First-principles data

Calculations on Cr on Al's site in wurtzite AlN (P63mc) (charge 0, spin 3/2, about Cs symmetry, nucleus: N with 3 Al at 1.89 Å and 1 Cr at 1.97 Å, 1.97 Å from the atom with the most spin) with HSE06 yield a ¹⁴N HFC principal value Aii (lowest in magnitude) of -1.96 MHz, a ¹⁴N principal hyperfine coupling constant (middle by magnitude) of -2.60 MHz, a ¹⁴N HFC tensor principal value of greatest magnitude of -4.82 MHz and a core contribution to A_iso(¹⁴N) of 0.24 MHz.